First-principles data

Calculations on Pd1 Pt9 Ti2 (P4/mmm) with DFT-PBEsol yield a density of states within about 0.4 eV of the Fermi energy of 0.765 states/eV per atom.

Calculations on In12Se3S (R-3m) with DFT-PBEsol yield a density of states within about 0.4 eV of the Fermi energy of 0.383 states/eV per atom, a maximum zone-centre phonon frequency ω$_{max}$ of the modelled cell of 160.0 cm^-1 and an In$_3$Se–In$_3$S mixing energy (R$\bar{3}$m endmembers as reference) of 2.814 meV/atom.

With DFT-HSE06, we obtain for the point defect $\mathrm{V_{Ti}}^{0}$ (next to 4 Ni, 6 Si and 2 Ti) in Hf1 Ni3 Si5 Ti3 (Pm) (24 atoms/cell) a density of states within about 0.4 eV of the Fermi energy of 0.425 states/eV per atom.

With r²SCAN+rVV10, we obtain for the point defect $\mathrm{Fe_{Ir}}$ in Co1 Ir1 Si2 Sr2 (P$\bar{4}$m2) (site fraction 1/4) a density of states within about 0.4 eV of the Fermi energy of 0.533 states/eV per atom.

With TM, we obtain for the point defect $\mathrm{Ti_{Zr}}$ in Ge1 Pd9 Zr2 (P4/mmm) (site fraction 1/4) a density of states within about 0.4 eV of the Fermi energy of 0.265 states/eV per atom.

Calculations on the point defect $\mathrm{Co_{Ir}}$ (4-fold site) in Ga4 Ir3 Pd1 Y2 (C222) (site fraction 1/9) with DFT-PBEsol yield a density of states within about 0.4 eV of the Fermi energy of 0.558 states/eV per atom.

With DFT-HSE06, we obtain for the (100) surface of Y3ZnN (Cmcm) (7.0 Å film) a density of states within about 0.4 eV of the Fermi energy of 0.394 states/eV per atom.

With DFT (LDA), we obtain for a neutral Cu vacancy in Ag4CuIn (P4/mmm) (24-atom cell) a density of states within about 0.4 eV of the Fermi energy of 0.316 states/eV per atom.

Calculations on Sc4PtIn3 (P4/mmm) with DFT-HSE06 yield a density of states within about 0.4 eV of the Fermi energy of 0.558 states/eV per atom.

With HISS, we obtain for the point defect $\mathrm{V_{Ti}}^{0}$ (site 2 of 4) in Al1 Cu1 Ti2 (P3m1) (32 atoms/cell) a density of states within about 0.4 eV of the Fermi energy of 0.611 states/eV per atom.

With DFT-PBEsol, we obtain for the point defect $\mathrm{O_{i}}^{0}$ in Ca1 Co1 Ir1 Si2 (I$\bar{4}$m2) (25 atoms/cell) a density of states within about 0.4 eV of the Fermi energy of 0.391 states/eV per atom.

With DFT-PBEsol, we obtain for a neutral Ba vacancy (next to 3 Br, 1 Pd and 2 Pt) in Ba4PtPdBr2 (P2/m) (32-atom cell) a density of states within about 0.4 eV of the Fermi energy of 0.500 states/eV per atom.

Calculations on Ni4 Sc3 Y1 (R$\bar{3}$m) with DFT-PBEsol yield a density of states within about 0.4 eV of the Fermi energy of 0.679 states/eV per atom.

With HISS, we obtain for the point defect $\mathrm{Si_{C}}$ in C1 Ge3 Mo5 (P6$_3$/mcm) (site fraction 1/4) a density of states within about 0.4 eV of the Fermi energy of 0.496 states/eV per atom.

With rVV10, we obtain for the point defect $\mathrm{S_{Se}}$ (site 1 of 4) in Se8 Sn3 Zr1 (P$\bar{1}$) (site fraction 1/16) a density of states within about 0.4 eV of the Fermi energy of 0.346 states/eV per atom.

With r²SCAN+rVV10+SOC, we obtain for the point defect $\mathrm{Sn_{Si}}$ in Fe3C-type Pt$_3$Si (site fraction 1/8) a density of states within about 0.4 eV of the Fermi energy of 0.295 states/eV per atom.

Calculations on Pd1 Zn7 (Fm$\bar{3}$m) with DFT-HSE06 yield a density of states within about 0.4 eV of the Fermi energy of 0.213 states/eV per atom.

Calculations on the point defect $\mathrm{N_{C}}$ (site 1 of 3) in C3 Nb2 V2 (R3m) (site fraction 1/12) with DFT-PBEsol yield a density of states within about 0.4 eV of the Fermi energy of 0.563 states/eV per atom.

With r²SCAN+rVV10, we obtain for the point defect $\mathrm{Mo_{Fe}}$ in Ca1 Fe1 Ru1 Si2 (I$\bar{4}$m2) (site fraction 1/5) a density of states within about 0.4 eV of the Fermi energy of 0.708 states/eV per atom.

Calculations on the point defect $\mathrm{V_{Zr}}^{0}$ (3-fold site) in Ga1 N3 Zr4 (P6$_3$/mmc) (48 atoms/cell) with optB88-vdW yield a density of states within about 0.4 eV of the Fermi energy of 0.321 states/eV per atom.

Calculations on the point defect $\mathrm{V_{Ir}}^{0}$ in Fe3 Ir1 (R$\bar{3}$m) (32 atoms/cell) with vdW-DF-C09 yield a density of states within about 0.4 eV of the Fermi energy of 0.896 states/eV per atom, a spin polarisation near the Fermi level of -7.90 %, a total spin moment per cell of 68.66 μ_B and a maximum local spin moment of 2.767 μ_B.

Calculations on the point defect $\mathrm{W_{Ge}}$ in copper germanium telluride (Cu$_2$GeTe$_3$) (Cm) (site fraction 1/5) with TM (remark: doubtful: the average over energy may be far from the value at the Fermi level itself, and can even change the other way) yield a density of states within about 0.4 eV of the Fermi energy of 0.249 states/eV per atom.

Calculations on MnCo7 (Fm-3m) with DFT (LDA) yield a density of states within about 0.4 eV of the Fermi energy of 1.593 states/eV per atom, a spin polarisation near the Fermi level of -16.93 % and a maximum local spin moment of 2.036 μ_B.

Calculations on ordered Sn$_{0.6}$Ge$_{0.3}$Si$_{0.1}$ (Cm) with HSEsol yield a density of states within about 0.4 eV of the Fermi energy of 0.073 states/eV per atom.

With DFT-HSE06, we obtain for the point defect $\mathrm{Li_{i}}^{0}$ in F6 In1 Pt1 (P$\bar{1}$) (32 atoms/cell) a density of states within about 0.4 eV of the Fermi energy of 0.298 states/eV per atom.

With HISS, we obtain for the point defect $\mathrm{Ce_{Ti}}$ (6-fold site) in ε-titanium monoxide (dopant: Ce, 11.1%) (remark: doubtful: the average over energy may be far from the value at the Fermi level itself, and can even change the other way) a density of states within about 0.4 eV of the Fermi energy of 0.061 states/eV per atom.

Calculations on the point defect $\mathrm{Au_{Ru}}$ (site 2 of 3) in Al6 Ni1 Ru5 (P4/mmm) (site fraction 1/20) with mBEEF yield a density of states within about 0.4 eV of the Fermi energy of 0.549 states/eV per atom.

Calculations on Ti4Mo5 (Fmmm) with DFT-r2SCAN yield a density of states within about 0.4 eV of the Fermi energy of 1.160 states/eV per atom.

With SOGGA11, we obtain for the point defect $\mathrm{Sn_{Pd}}^{0}$ (site 4 of 5) in Pd14 Sb1 Sn1 (P4/mmm) (32 atoms/cell) a density of states within about 0.4 eV of the Fermi energy of 0.874 states/eV per atom.

With DFT-r2SCAN, we obtain for the point defect $\mathrm{V_{Ir}}^{0}$ in Cr1 Ir3 (P6$_3$/mmc) (24 atoms/cell) a density of states within about 0.4 eV of the Fermi energy of 0.791 states/eV per atom, a spin polarisation near the Fermi level of 26.50 %, a total spin moment per cell of 8.017 μ_B and a maximum local spin moment of 2.473 μ_B.

Calculations on the point defect $\mathrm{As_{Se}}$ in Mo3 S7 Se1 Ta1 (P3m1) (site fraction 1/4) with rVV10 yield a density of states within about 0.4 eV of the Fermi energy of 0.325 states/eV per atom.

Calculations on Hf-site vanadium in Ge4 Hf1 Ni2 Ti1 (P4mm) (site fraction 1/4) with r²SCAN+SOC yield a density of states within about 0.4 eV of the Fermi energy of 0.659 states/eV per atom.